InGaZnO4 quenched into the amorphous state at 270 K ps⁻¹, O atom (bonded to 1 In, 1 Ga and 1 Zn; 2.74 Å from the defect) at an O vacancy holding one H (charge -1; as H on metal; the missing O was bonded to 2 In and 1 Ga; nearest metals In at 1.8 Å, Ga at 2.1 Å, In at 2.4 Å, In at 3.5 Å and Ga at 3.5 Å) by HSE06 on r²SCAN geometries (remark: such values missed their lab check; a learned potential made the glass; it may ionize in a larger cell; metals trap two of the electrons, and in HSE06 such forms are almost never as stable as charge +1) → ¹⁷O QCC (C_Q) 5.70 MHz